## (10$\bar{1}$0)-oriented Ir$_2$Cr surface [P$\bar{6}$2m], 6.2 Å film
PBEsol+SOC results
surface formation energy: 2.9 J m⁻²

## (110)-oriented NiSi surface [P4/mmm], 9.2 Å film
PBEsol results
surface formation energy: 1.2 J m⁻²

## MgHg4STe4 [Imm2], (100) surface, 9.1 Å film
optB86b-vdW results
remark: doubtful: it includes the strain energy of another functional's geometry
surface formation energy: 0.3 J m⁻²

## (100)-oriented SnGaAu$_4$Sb$_2$ surface [I4/mmm], 5.6 Å film
HISS results
remark: doubtful: it includes the strain energy of another functional's geometry
surface formation energy: 0.4 J m⁻²